InPdMg2 in #216 | MACE-MPA-0 (machine-learned potential) | C11 58.22 GPa | C12 68.57 GPa | C44 49.42 GPa
Ti in #229 | LDA (remark: doubtful: the cell is unstable against strain in DFT) | C11 107.8 GPa | C12 125.3 GPa | C44 32.73 GPa
Nb3GeS4O in #187 | CHGNet 0.3.0 (machine-learned potential) | C11 114.1 GPa | C12 123.9 GPa | C13 56.25 GPa | C33 266.2 GPa | C44 28.18 GPa
Ba2AsTaS6 in #148 | PET-OMat-S (machine-learned potential) | C11 53.12 GPa | C12 101.1 GPa | C13 45.25 GPa | C33 94.85 GPa | C44 -26.60 GPa
KNbS3 in R3m | MACE-MPA-0 (machine-learned potential) | C11 63.34 GPa | C12 42.25 GPa | C13 23.97 GPa | C33 61.03 GPa | C44 -3.24 GPa
B2 CuPd | EAM (force field) | C11 126.6 GPa | C12 146.1 GPa | C44 80.21 GPa
cubic HfSrO3 in #221, 12 GPa | PBE (remark: doubtful) | C11 443.9 GPa
C15 V2Zr in #227 | PET-OMAD-S (machine-learned potential) | C11 119.5 GPa | C12 126.0 GPa | C44 0.51 GPa
AlW2N in #194, using the Ti2AlN cell parameters | PET-OMat-S (machine-learned potential) | C11 116.7 GPa | C12 155.3 GPa | C13 258.8 GPa | C33 296.5 GPa | C44 122.2 GPa
MnIrPt4Al2 in R-3m | PET-OMat-S (machine-learned potential) | C11 256.2 GPa | C12 213.2 GPa | C13 138.2 GPa | C33 201.9 GPa | C44 17.38 GPa
TeMoS6 in #123 | PET-MAD-S 1.6 (machine-learned potential) | C11 66.42 GPa | C12 80.22 GPa | C13 12.89 GPa | C33 158.3 GPa | C44 -4.73 GPa
Al2O2Se in #139 | MACE-MPA-0 (machine-learned potential) (remark: doubtful: the cell is unstable against strain in DFT) | C11 210.8 GPa | C12 106.0 GPa | C13 25.73 GPa | C33 187.4 GPa | C44 -24.74 GPa
Hf2As2S in #164 | PBEsol (remark: doubtful: the cell is unstable against strain in DFT) | C11 124.9 GPa | C12 32.84 GPa | C13 14.91 GPa | C33 46.45 GPa | C44 -133.3 GPa
PbBaOS in #160 | PBE (remark: doubtful: the cell is unstable against strain in DFT) | C11 55.92 GPa | C12 63.46 GPa | C13 31.64 GPa | C33 71.43 GPa | C44 15.18 GPa | arithmetic mean of the Voigt and Reuss shear moduli 12.89 GPa
FeCoAgPb in F-43m | EAM (force field) | C11 113.5 GPa | C12 117.8 GPa | C44 29.85 GPa
CsCl-type TaRu | MACE-MPA-0 (machine-learned potential) (remark: doubtful: the cell is unstable against strain in DFT) | C11 131.6 GPa | C12 232.3 GPa | C44 42.65 GPa
GaZr2Hf in #225 | PET-OMat-S (machine-learned potential) | C11 85.44 GPa | C12 99.15 GPa | C44 52.30 GPa
Cd2AsCl in P3m1 | PW91 (remark: doubtful) | C11 46.39 GPa | C12 46.31 GPa | C13 13.98 GPa | C33 28.86 GPa | C44 5.46 GPa
Na3As in #194, using the Na3Sb cell parameters | CHGNet 0.3.0 (machine-learned potential) | C11 2.69 GPa | C12 27.49 GPa | C13 2.28 GPa | C33 19.30 GPa | C44 1.94 GPa
Cs2GeI6 in Fm-3m | PBE (remark: doubtful) | C11 14.11 GPa | C12 14.42 GPa | C44 7.94 GPa
HgPbSeTe in #156 | PBE (remark: doubtful) | C11 39.34 GPa | C12 25.82 GPa | C13 27.47 GPa | C33 34.42 GPa | C44 -1.69 GPa
Ag2Pd7Sn3 in P3m1 | MACE-MPA-0 (machine-learned potential) | C11 172.4 GPa | C12 110.6 GPa | C13 83.63 GPa | C33 168.7 GPa | C44 14.17 GPa
Al2Cu3Ag3 in #166 | EAM (force field) | C11 120.8 GPa | C12 76.78 GPa | C13 60.17 GPa | C33 153.7 GPa | C44 6.31 GPa
Na6CSe in #187 | PET-MAD-S 1.6 (machine-learned potential) | C11 11.80 GPa | C12 47.91 GPa | C13 8.45 GPa | C33 40.92 GPa | C44 2.01 GPa
CrIn6O12 in #148 | PET-OMAD-S (machine-learned potential) | C11 2.76 GPa | C12 330.7 GPa | C13 115.9 GPa | C33 263.4 GPa | C44 -19.15 GPa
MgLi in #123 | vdW-DF (remark: doubtful: the k-mesh, or the interpolation on it, may be too coarse) | C11 35.38 GPa | C12 17.26 GPa | C13 19.40 GPa | C33 27.76 GPa
Sn2Cu3Ag3 in #160 | PET-OMat-S (machine-learned potential) | C11 117.8 GPa | C12 83.05 GPa | C13 66.26 GPa | C33 124.3 GPa | C44 -2.69 GPa
Na4Tl2CSe in R-3m | MACE-MPA-0 (machine-learned potential) | C11 31.04 GPa | C12 28.54 GPa | C13 10.98 GPa | C33 19.00 GPa | C44 10.02 GPa
AgNiAu2 in #216 | EAM (force field) (remark: doubtful: the cell is unstable against strain in DFT) | C11 120.4 GPa | C12 141.4 GPa | C44 52.90 GPa
CuLa2P2Se in #187 | MACE-MPA-0 (machine-learned potential) | C11 61.56 GPa | C12 29.01 GPa | C13 36.63 GPa | C33 113.3 GPa | C44 -19.86 GPa
SrCaZr2O6 in P4/mmm | MACE-MPA-0 (machine-learned potential) | C11 319.0 GPa | C12 80.89 GPa | C13 77.76 GPa | C33 321.9 GPa | C44 -6.10 GPa
SbGaAs2 in R3m | PBEsol (remark: doubtful: the cell is unstable against strain in DFT) | C11 83.81 GPa | C12 31.63 GPa | C13 15.11 GPa | C33 45.23 GPa | C44 -14.98 GPa